{"formula": "p(2×2)-O/Ir(111) (0.25 ML, fcc hollow)", "case": "C atom (bonded to 3 H and Si; one of 3 alike) of intact adsorbed SiMe3(OH), coverage 0.98 per nm²", "xc": "RPBE ΔSCF on r2SCAN+rVV10 geometries", "remark": "not checked against measurements", "core-level C 1s binding-energy shift (relative to C bonded to 3 H and Si in gaseous SiMe3(OH), after adding the adsorbate-free surface's work function) [eV]": -0.52}
{"formula": "amorphous Ga-Zn oxide (Ga:Zn = 1:5)", "case": "O atom (bonded to 4 Zn; 3.94 Å from the defect) at an O vacancy holding one H (charge +1; as H on metal; the missing O was bonded to 1 Ga and 3 Zn; nearest metals Zn at 1.9 Å, Ga at 2.0 Å, Zn at 2.0 Å, Zn at 2.4 Å and Zn at 3.1 Å)", "xc": "r²SCAN", "remark": "not checked against measurements; a learned potential made the glass; without the cell's charged background, about 0.2 eV higher per unit of positive charge; with the core hole its sign may differ", "initial-state contribution to the O 1s binding energy shift from the average over O atoms in the defect-free film [eV]": -0.07, "O 1s binding energy shift in the initial-state approximation, relative to the same atom without the defect [eV]": 0.00}
{"formula": "rhombohedral perovskite LaAlO3", "case": "S hopping between interstitial positions, path: the lowest for long-range travel along one line, charge +2", "xc": "r²SCAN", "remark": "rough, as the host's stress is far from linear; a rival form or path lies close; an unconfirmed saddle; it may have changed its form; not checked against measurements", "migration energy at +1% strain under uniaxial stress along [100], most favorable orientation [eV]": 1.790}
{"formula": "a-In-Ga-O (cation ratio In:Ga = 1:2)", "case": "Ga atom (bonded to 5 O; 2.31 Å from the defect) at interstitial H (charge +1; as a hydroxyl; nearest metals Ga at 2.3 Å, In at 2.4 Å, In at 2.6 Å, Ga at 2.7 Å and In at 2.9 Å)", "xc": "LAK on r2SCAN geometries", "remark": "such values missed their lab check; a learned potential made the glass", "⁷¹Ga quadrupole coupling constant (C_Q) [MHz]": -15.3}
{"formula": "the gas-phase dissociative ionization e⁻ + CoCp(NMe3) → Co(NMe3) + Cp⁺ + 2 e⁻", "xc": "B2GP-PLYP-D3(BJ)//ωB97X-D3(BJ)", "remark": "not checked against measurements", "thermodynamic energy threshold E_thr at 0 K [eV]": 12.07}
{"formula": "α-cristobalite SiO2(101) with 4.9 Q³ silanols/nm²", "case": "C atom (in C8H17N2Ni; bonded to 3 H and C; 3.1 Å above the adsorbate-free surface's top heavy atom; one of 4 alike) of the adsorbed product of the step O-H* + Ni(iPr-amd)2 → O-Ni(iPr-amd)* + HiPr-amd (iPr-amd = N,N'-diisopropylacetamidinato), coverage 0.61 per nm²", "xc": "HSE06 ΔSCF on r2SCAN+rVV10 geometries", "remark": "its lab check passed, but had no case like this; the product may have lower forms", "C 1s BE (vs. E_vac of the adsorbate-free surface, one-point calibration to experiment) [eV]": 290.79}
{"formula": "ZnO", "sg": "P63mc", "case": "As on O's site at the perfect basal screw dislocation, Burgers vector 1/3⟨11-20⟩, line along ⟨11-20⟩, core structure: shuffle set, in the middle of a six-membered ring, one defect per 12.9 Å of line", "xc": "r²SCAN", "distance between arsenic and its closest atom in the bulk, charge +1 [angstrom]": 2.38, "q_Löwdin(As), bulk, defect charge +1 [e]": -0.87, "m_Hirshfeld(As) in the bulk, q = +1 [μB]": 0.88}
{"formula": "amorphous multicomponent oxide with In, Ga and Zn cations in a mole ratio of 1:4:1", "case": "Ga atom (neighbours O at 1.82, 1.83, 1.85 and 1.88 Å; nearest metal Zn at 2.76 Å; 3.68 Å from the defect) at interstitial H (charge +1; as a hydroxyl; nearest metals Ga at 2.4 Å, Ga at 2.4 Å, Zn at 2.4 Å, Ga at 2.8 Å and Zn at 3.1 Å)", "xc": "LAK ΔSCF on r2SCAN geometries", "remark": "not checked against measurements; a learned potential made the glass; without the cell's charged background, about 0.2 eV higher per unit of positive charge", "Ga 2p chemical shift in binding energy, referenced to the average of all Ga sites in the defect-free film [eV]": 0.24}
{"formula": "ordered Hf0.5Zr0.5O2", "sg": "Pc", "case": "W replacing Hf next to Y replacing Hf, polar orthorhombic phase, Hf and Zr in alternate (001) planes, charge 0, spin 1/2, about C1 symmetry, nucleus: Zr with 7 O at 2.02 to 2.27 Å, 3.41 Å from the atom with the most spin", "xc": "r2SCAN on HSE06 geometries", "remark": "hardly checked against measurements for such a metal; the isotropic part lacks core polarization; in a test radical the isotropic part was over 25% off the all-electron value", "anisotropic component (A∥ − A_iso)/2 of the ⁹¹Zr hyperfine tensor [MHz]": -0.66}
{"formula": "7 at.% F-doped silica glass (SiOF) modeled as Si36F8O68", "case": "reaction Si-F + H2S → Si-SH + HF of one molecule with one Si-F bond, at one 1.58 Å bond picked as typical, with the attacked Si bonded to F at 1.58, O at 1.60, O at 1.62 and O at 1.62 Å, and the leaving F to 1 Si", "xc": "PBE0-D3(BJ) on r2SCAN+rVV10 geometries", "remark": "not checked against measurements; the glass is a bond-switching model", "E(pre-reaction complex) − E(empty glass) − E(free molecule) [eV]": -0.45}
{"formula": "amorphous InGaZnO4 generated with a cooling rate of 3 K/ps", "case": "O atom (bonded to 1 In, 1 Ga and 2 Zn; 2.80 Å from the defect) at interstitial H (charge +1; as a hydroxyl; nearest metals Ga at 2.3 Å, Ga at 2.6 Å, In at 2.8 Å, Zn at 2.9 Å and In at 3.0 Å)", "xc": "HSE06 on r2SCAN geometries", "remark": "such values missed their lab check; a learned potential made the glass; includes a lasting rearrangement of the glass", "oxygen-17 quadrupolar coupling C_Q [MHz]": 3.24}
{"formula": "Ge(100)-(2×1) with 0.5 ML OH and 0.5 ML H (one of each on every dimer, OH all on one side of the row)", "case": "band of the antisymmetric Si-C stretch of CH3 bonded to Si (mixed with the rock of CH3 bonded to Si; one mode per cell) at the reacting site after the step O-H* + SiMe3(NMe2) → O-SiMe3* + HNMe2, 1.3 nm² cell", "xc": "PBEsol", "remark": "not checked against measurements; the product may have lower forms; rough, from few k-points", "in-plane infrared intensity Ix + Iy per cell [km/mol]": 0.3}
{"formula": "ZnO, layered hexagonal, buckling suppressed by constraint, Sn dopant on 2.08% and compensating V_cation on 2.08% of cation sites", "case": "stress-free, one quasi-random Zn46SnO48 cell", "xc": "HSE06 on r2SCAN+rVV10 geometries", "remark": "not checked against measurements", "valence band offset relative to the wurtzite phase (anion-aligned) [eV]": -0.47, "LUMO level relative to the wurtzite phase's LUMO, aligned at the anions [eV]": 0.07}
{"formula": "the first transition state in the aqueous cleavage of the Ga-O bond of Ga(OH)2(H2O)-OGa(OH)2(H2O) (a cluster model of Ga2O3) by HF2⁻", "case": "3 further explicit waters, etchant at 1 mol/L, a path on which the metal first binds the new group; at this point: Ga-F forms", "xc": "ωB97M-V/SMD//B3LYP-D4", "Wiberg bond index of the Ga–O bond to the leaving group": 0.46, "central Ga atomic charge (IAO) [e]": 1.34, "partial charge on the leaving oxygen from intrinsic atomic orbital analysis [e]": -0.82, "Wiberg bond index (WBI) for the incipient Ga–F bond": 0.15}
{"formula": "homoepitaxial Pt adatom at a close-packed step on Pt(100)", "xc": "PBEsol", "remark": "the same calculation in r2SCAN+rVV10 missed its lab check on metal adatoms", "step-foot adsorption energy, E_ads = E(slab+atom) − E(slab) − E(atom) [eV]": -6.018}
{"formula": "Ti diffusion along the Σ11 (113)[1-10] symmetric tilt grain boundary in fcc Al", "xc": "PBEsol", "remark": "the same calculation in r2SCAN missed its lab check", "Em of the substitutional Ti–Al vacancy pair along [1-10] [eV]": 1.09, "Em of the substitutional Ti–Al vacancy pair along [33-2] [eV]": 1.62}